Computed values

| crystal | symmetry | system | theory | remark | result | measured |
|---|---|---|---|---|---|---|
| the aqueous oxidation of the Si-Si bond of SiH(OSiH3)(SiH3)-SiH3 (a cluster model of silicon's native oxide) by peracetic acid | - | 3 further explicit waters, etchant at 1 mol/L, multistep oxidation | PBE0-D3(BJ)/SMD//B3LYP-D4 | this method missed its lab check; the change with temperature is unreliable | base-10 logarithm of the per-bond Eyring rate in s⁻¹ at 80 °C and an etchant concentration of 1 mol L⁻¹ -0.3 | - |
| amorphous phase of In-Ga-Zn-O with 3:1:1 cation stoichiometry | - | In atom (bonded to 5 O; 2.57 Å from the defect) at an O vacancy holding one H (charge -1; as H on metal; the missing O was bonded to 3 In and 1 Ga; nearest metals Ga at 1.7 Å, In at 2.4 Å, In at 2.6 Å, In at 2.9 Å and In at 3.4 Å) | r²SCAN | such values missed their lab check, which had only other elements; a learned potential made the glass; it may ionize in a larger cell; metals trap two of the electrons, and in HSE06 such forms are almost never as stable as charge +1; includes a lasting rearrangement of the glass | nuclear quadrupole interaction constant C_Q(¹¹⁵In) 235 MHz; quadrupolar asymmetry parameter η_Q 0.83 | - |
| layered hexagonal Al0.75Sc0.25N doped with 8.33 cat% Ga, held flat | - | ε_xx = ε_yy = -1% referred to the wurtzite phase's (0001) plane, one SQS realization, Al32Sc12Ga4N48 | r2SCAN+rVV10 | - | V per cation 20.13 Å^3; c/a lattice parameter ratio 1.430; average in-plane normal stress, (σ_1 + σ_2)/2, tension positive -34.7 GPa | - |
| wurtzite AlN with Zn on 16.7% of the cation sites and Ti on 16.7% of the cation sites | - | stress-free, one quasi-random Al32Zn8Ti8N48 cell, uniform polarization reversal through the layered hexagonal structure | r2SCAN+rVV10 | not checked against measurements | ferroelectric switching barrier 153.7 meV per formula unit; energy of the switched state referenced to the as-built state, dopants staying on the same sites -2.4 meV per formula unit; half the switched polarization along c 128.8 μC cm⁻² | - |
| gas-phase reaction SiHMe(OEt)2 + HF → SiHF(OEt)2 + CH4 | - | - | r2SCAN-D4//PBE0-D3(BJ) | - | ΔH_298K for the reaction -158.2 kJ mol⁻¹ | - |
| the reactant complex of the gas-phase ligand exchange AlH(CH3)2 + AlH(CH3)2 → AlH2(CH3) + Al(CH3)3 | - | singlet | PBE0-D3(BJ)//ωB97X-D3(BJ) | not checked against measurements | ΔH(298 K) relative to separated reactants -152.8 kJ mol⁻¹ | - |
| gold | Fm-3m | Mg_Au at the unstable stacking fault along the 1/6[11-2] slip path on (111) | PBEsol on r2SCAN geometries | not checked against measurements | segregation energy at the site closest to the fault plane (negative = bound) 0.022 eV; minimum segregation energy among sites near the fault, negative if attractive -0.017 eV | - |
| Pt(MeCp)Me3 adsorbed on fluorinated α-Al2O3(0001), with 15.3 bridging F per nm² | - | undissociated, 0.73 molecules/nm² | ωB97M-V//r2SCAN+rVV10 | not checked against measurements | ΔE_ads (negative means binding) -0.53 eV | - |
| gas-phase dissociative ionization e⁻ + Rh(dmae) → Rh + dmae⁺ (rearranged) + 2 e⁻ | - | dmae: 2-dimethylaminoethoxo | B2GP-PLYP-D3(BJ)//ωB97X-D3(BJ) | not checked against measurements; a ground state's spin is unsure; an atom's spin-orbit lowering may be too small | thermochemical threshold E_th(0 K) 8.07 eV | - |
| gaseous Si(NH2) | - | name: amidosilicon | ωB97X-D3(BJ) | - | Hirshfeld charge of the silicon atom 0.06 e; Hirshfeld partial charge on the amido ligand -0.06 e; Hirshfeld ρ_s(Si) 0.91; Hirshfeld ρ_spin(NH2) 0.09 | - |
| gaseous SiClBr2I | - | name: dibromochloroiodosilane | r2SCAN-D4//ωB97X-D3(BJ) | - | adiabatic ionization energy 9.54 eV | - |
| zinc-blende AlAs | F-43m | Ru on Al's site, charge +1, no free-carrier scattering, 1e20 defects/cm³ | r2SCAN + T-matrix and Boltzmann transport | this method missed its lab check on dopants that give free carriers; the defect's scattering is probably a little low | lattice contribution to the thermal conductivity at 200 K 62.3 W m⁻¹ K⁻¹; lattice contribution to the thermal conductivity at 400 K 35.7 W m⁻¹ K⁻¹; lattice contribution to the thermal conductivity at 600 K 25.3 W m⁻¹ K⁻¹ | - |
| hydroxylated m-ZrO2(-111) with 4.5 × 10¹⁴ bridging OH/cm² | - | reaction O-H* + Ru(dmbd)(CO)3 → O-Ru(CO)3(dmbd·H)* (Ru(dmbd)(CO)3 = tricarbonyl(2,3-dimethylbutadiene)ruthenium), 1.33 nm² periodic slab model | r2SCAN+rVV10 | this method missed its lab check on barriers; a higher saddle may lie on the way; a lower path may exist | E_TS − E_IS, with the adsorbed state as initial state (IS) 1.55 eV; apparent activation energy relative to the separated reactants 0.60 eV | - |
| isolated neutral B–Ne atom pair | - | μ < 0 if Ne is δ−, lowest-energy electronic solution found | scalar-relativistic r2SCAN | - | permanent dipole moment (PDM) at R = 0.25 Å -1.10 D; permanent dipole moment (PDM) at R = 0.3 Å -1.11 D; permanent dipole moment (PDM) at R = 0.35 Å -1.57 D; permanent dipole moment (PDM) at R = 0.4 Å -2.83 D; permanent dipole moment (PDM) at R = 0.45 Å -3.04 D; permanent dipole moment (PDM) at R = 0.5 Å -3.16 D | - |
| one Na atom on free-standing graphene with a six-atom hole (one ring) whose 6 rim atoms each carry one H | - | where it lands | r2SCAN+rVV10 | this method missed its lab check | distance from the sheet's mid-plane 2.10 Å | - |
| monoclinic HfO2 | P21/c | interstitial H next to interstitial H, net spin 0 μB at charge 0 and 1 μB at charge -1 | HSE | one charge is never the lowest (negative U) | acceptor level (0/-) above E_v 5.56 eV; acceptor level (0/-) below E_c 0.16 eV | - |
| Σ83 (119)/[1-10] symmetrical tilt grain boundary of face-centered cubic Cu | - | - | r²SCAN | may depend on the cell's size | site-to-nucleus distance of the largest interstitial site 1.92 Å | - |
| amorphous SiO2 with 4.1 OH/nm² | - | reaction Ru(tmm)(CO)3 → Ru(tmm)(CO)2* + CO (Ru(tmm)(CO)3 = tricarbonyl(trimethylenemethane)ruthenium) at a full inhibitor layer of methanesulfonic acid (bound by MeSO3H + OH* → CH3SO3* + H2O; 3.4 per nm²), less one molecule per cell,, in-plane cell area 1.45 nm², pressure of the gas 10 Pa | transition-state theory on optB88-vdW//r2SCAN+rVV10 | not checked against measurements; a product has no bond to the surface, and might desorb; one patch of a glass that a learned potential made; the slab has a lower form; with estimated vibrations | log10(net TOF / s⁻¹) at 150 °C, without competing reactions -12.3; log10(net TOF / s⁻¹) at 250 °C, without competing reactions -10.1; log10(net TOF / s⁻¹) at 350 °C, without competing reactions -8.7 | - |
| Y2Ni12P7 | P-6 | r2SCAN structure | PBEsol + Boltzmann transport with a constant relaxation time | the same calculation in r2SCAN missed its lab check on Hall coefficients for a constant mean free path; so anisotropic that a polycrystal's value can lie far from the mean | ordinary R_H (B ∥ a, B → 0, 295 K) 2.01 ×10⁻¹⁰ m³/C; initial slope dρ_H/dB of the ordinary Hall resistivity at 295 K for B ∥ c (negative if electron-like) 7.35 ×10⁻¹⁰ m³/C; directional mean of the ordinary Hall coefficient for ω_cτ ≪ 1 at 295 K (R_H < 0 for electrons) 3.79 ×10⁻¹⁰ m³/C | - |
| amorphous phase of In-Ga-Zn-O with 3:2:1 cation stoichiometry | - | O atom (bonded to 1 In, 2 Ga and 1 Zn; to 1 In and 2 Ga without the defect; 2.95 Å from the defect) at an O vacancy holding two H (charge 0; as two H on metals; the missing O was bonded to 2 In and 1 Zn; nearest metals In at 2.0 Å, Zn at 2.3 Å, In at 2.4 Å, Ga at 2.8 Å and Ga at 3.4 Å) | r²SCAN | such values missed their lab check; a learned potential made the glass | ¹⁷O NMR quadrupolar coupling parameter C_Q 2.63 MHz; quadrupolar asymmetry parameter η_Q 0.65 | - |
| H/Si(001)-(2×1) with one Sn atom at the nearest like surface site not directly bonded to the active site | - | reaction H* + H* → H2(g) (recombinative desorption) at neighbouring atoms of two dimers in one row (Si-H and Si-H), 2.36 nm² simulation cell | ωB97M-V//r2SCAN+rVV10 | not checked against measurements | energy of reaction to the separated products 2.72 eV; reaction energy ΔE before by-product desorption, products adsorbed 2.67 eV; desorption energy E_des (gaseous product) 0.05 eV | - |
| 4H-SiC(0001) surface with each topmost Si atom terminated by one H | - | band of the symmetric Si-C stretch of CH3 bonded to Si (one mode per cell) at the reacting site after the step Si-H* + SiMe3(NMe2) → Si-SiMe3* + HNMe2, slab model with a cell area of 1.0 nm² | GGA-PBEsol | the product may have lower forms | average length of the stretching bonds 1.885 Å | - |
| gas-phase dissociative ionization e⁻ + GaMe2(OH) → GaMe2⁺ + OH + 2 e⁻ | - | - | PBE0-D3(BJ)//ωB97X-D3(BJ) | not checked against measurements | thermochemical threshold E_th(0 K) 10.42 eV | - |
| amorphous In-Ga-Zn oxide (In:Ga:Zn = 5:1:3) | - | Ga atom (bonded to 4 O; 3.20 Å from the defect) at an O vacancy (charge 0; the missing O was bonded to 2 In and 2 Zn; nearest metals Zn at 1.7 Å, Zn at 1.8 Å, In at 2.4 Å, In at 2.7 Å and Zn at 2.7 Å) | r²SCAN | not checked against measurements; a learned potential made the glass; with the core hole its sign may differ | initial-state gallium 1s core-electron binding energy minus its mean value in the film without defects -0.16 eV; defect-induced initial-state shift in the Ga 1s binding energy of the same atom -0.01 eV | - |
| gas-phase reaction [Sn(OtBu)2]2 → 2 Sn(OtBu)2 | - | - | a collision-limit estimate on ωB97M(2)//PBE0-D3(BJ) | not checked against measurements | common logarithm of an upper bound on the high-pressure-limit rate constant in s⁻¹ at 200 °C 2.3; common logarithm of an upper bound on the high-pressure-limit rate constant in s⁻¹ at 300 °C 5.5; common logarithm of an upper bound on the high-pressure-limit rate constant in s⁻¹ at 400 °C 7.8 | - |
| elemental silicon | - | Pd on a lattice site (PdSi), μ_tot(q = +1) = 1 μB, μ_tot(q = 0) = 0 μB | HSE | the spin is unsure | donor level (+/0) above E_v 0.33 eV; donor level (+/0) below E_c 0.81 eV | Si (Fd-3m): defect level above the valence band 0.31 eV (single crystal, for Pd, donor, substitutional, DLTS), defect level above the valence band 0.32 eV (single crystal, for Pd, donor) |
| bare W(110) | - | reaction butanal → C4H7O* + H* (by C-H scission), 1.13 nm² cell, gas at 10 Pa | transition-state theory on rev-vdW-DF2//r2SCAN+rVV10 | this method missed its lab check on sticking probabilities; assumes that the H is carried off | log10(net TOF / s⁻¹) at 150 °C, without competing reactions 4.5; log10(net TOF / s⁻¹) at 250 °C, without competing reactions 4.4; log10(net TOF / s⁻¹) at 350 °C, without competing reactions 4.4; log10(net TOF / s⁻¹) at 450 °C, without competing reactions 4.4 | - |
| clean Rh(111) | - | surface Rh atom (bonded to 9 Rh, and to Cl of the adsorbate; level with the adsorbate-free surface's top heavy atom; one of 3 alike) beside reacted HCl (split into Cl (on Rh) and H (on Rh)), surface concentration Γ = 1.01 nm⁻² | PBEsol ΔSCF on r2SCAN+rVV10 geometries | other products may be lower | Rh 3d5/2 core-electron binding energy (CEBE) from E_F on a scale anchored to one measured line 306.89 eV; Rh 3d5/2 BE shift from the substrate signal -0.33 eV | - |
| nickel monoaluminide | Pm-3m | titanium on an aluminum site at an antiphase domain boundary lying on (112), one half-crystal displaced by 1/2[11-1] relative to the other | RPBE on r2SCAN geometries | not checked against measurements | segregation energy at the site closest to the fault plane (negative = bound) -0.187 eV | - |
| amorphous phase of In-Ga-Zn-O with 1:4:1 cation stoichiometry | - | O atom (bonded to 2 In and 1 Ga; 2.42 Å from the defect) at interstitial H (charge +1; as a hydroxyl; nearest metals In at 2.5 Å, In at 2.7 Å, Ga at 3.0 Å, In at 3.2 Å and In at 3.3 Å) | r²SCAN | not checked against measurements; a learned potential made the glass; without the cell's charged background, about 0.2 eV higher per unit of positive charge; with the core hole its sign may differ | initial-state oxygen 1s core-electron binding energy minus its mean value in the film without defects -0.24 eV; defect-induced initial-state shift in the O 1s binding energy of the same atom 0.08 eV | - |
| the reaction IrF2* + H* → IrF* + HF* on Al/Ir-terminated IrAl(110) | - | - | RPBE//rev-vdW-DF2 | the surface itself rearranges; a lower path, on which other bonds change too, may exist; only an estimate, as no saddle converged; further bonds break past the saddle | barrier height from the separately adsorbed reactants 1.53 eV | - |
| Ge(100)-(2×1):Cl with one Cl per dimer atom | - | etch step (*Ge)2(*GeCl)GeCl + H2O(g) → (*Ge)2(*GeCl)Ge(OH) + HCl(g) (H2O replacing Cl), lateral cell size: 1.28 nm² | r2SCAN+rVV10 | not checked against measurements | energy of adsorption before reaction (negative = favourable) -0.59 eV; overall reaction energy (isolated reactants to isolated products) 0.55 eV; ΔE (separated reactants → adsorbed products) 0.25 eV; desorption energy E_des of the volatile product 0.30 eV | - |